Calculated properties

| formula | space group | system | theory | remark | result |
|---|---|---|---|---|---|
| monoclinic CuAlCl2Br2 | Cm, no. 8 | +1% uniaxial strain along [010] | PBE+D3(BJ) | - | volume 23.4 Å³/atom |
| orthorhombic Li2GeO3 | Cmc2_1, no. 36 | +1% biaxial strain in the (010) plane, other dimensions held | r2SCAN | without LO-TO splitting | highest zone-center phonon frequency 802 cm-1 |
| tetragonal Mn3Ru3In2C2 | P4mm, no. 99 | - | PBEsol | - | formation energy 0.00 eV/atom |
| hexagonal YCoP | P6_3/mmc, no. 194 | - | PBE | - | net magnetic moment 0.07 μB/atom |
| rhombohedral FePtPdNi | R3m, no. 160 | +2% biaxial strain in the (10-10) plane | vdW-DF-cx | - | density of states within about 0.2 eV of the Fermi level 0.999 states/eV per atom; mean Fermi velocity 3.465 10⁵ m/s; spin polarisation near the Fermi level -49.85 %; largest spin moment on one atom 2.834 μB |
| orthorhombic Mg2NiCd2Zn | F222, no. 22 | +2% uniaxial strain along [100] | SCAN | - | calculated band gap 0.00 eV |
| tetragonal SrBaTi2O6 | P4/mmm, no. 123 | - | PBE | - | formation energy -3.11 eV/atom |
| NaCl-type NaH | - | - | HSE06@PBE | - | calculated band gap 4.86 eV |
| orthorhombic La4MnFeO8 | Cmmm, no. 65 | - | PBE+U | - | lattice constant a 5.614 Å; lattice constant b 12.59 Å; lattice constant c 5.751 Å |
| orthorhombic BaPbTi2O6 | Imm2, no. 44 | -1% biaxial strain in the (001) plane | PBE | - | energy relative to the unstrained cell 2.478 meV/atom; mean in-plane stress, positive in tension -3.019 GPa |
| HfMoSe4 | - | sheet, on the lattice of VMoSe4 | r2SCAN | - | work function 5.71 eV |
| trigonal AlB3N4 | P3m1, no. 156 | - | GW (G₀W₀@PBE) | - | calculated smallest direct gap 6.596 eV |
| Hf2ZrSSe5 | P3m1 | +0.8% biaxial strain in the (0001) plane | MACE-MPA-0+D3(BJ) (machine-learned potential) | - | energy relative to the unstrained cell 1.239 meV/atom; mean in-plane stress, positive in tension 1.020 GPa |
| orthorhombic AuAlTi2O6 | Pmm2, no. 25 | - | LAK | - | mean electron effective mass 2.78 m_e |
| orthorhombic TiFe3Co2 | Cmmm, no. 65 | -3% biaxial strain in the (010) plane, other dimensions held | EAM (force field) | - | energy relative to the unstrained cell 30.44 meV/atom; mean in-plane stress, positive in tension -14.51 GPa |
| orthorhombic FeCo2Ni | Pmmm, no. 47 | - | PBE | doubtful: it includes the strain energy of another functional's geometry | formation energy 0.03 eV/atom |